DFT results

When GeSi9 (I-4) is calculated with DFT-PBEsol (remark: doubtful), the mean electron effective mass is 0.26 m_e.
When monoclinic In5AlN6 (Cm, no. 8) (+2.25% uniaxial strain parallel to [100]) is calculated with DFT-PBEsol, the energy relative to the unstrained cell is 3.655 meV/atom and the uniaxial stress, positive in tension is 3.708 GPa.
We ran MACE-MPA-0 (machine-learned potential) on SrTiN2 (P4/nmm) and found that its volume is 14.9 Å³/atom.
When trigonal CdZn2S3 (P3m1, no. 156) (-1.5% uniaxial strain parallel to [11-20]) is calculated with DFT-PBE, the lattice constant a is 3.952 Å, the lattice constant c is 19.62 Å, the density is 4.293 g/cm³, the mean distance to the nearest neighbour is 2.381 Å, the shortest distance from Cd to its first shell of neighbours is 2.505 Å and the longest distance from Cd to its first shell of neighbours is 2.549 Å.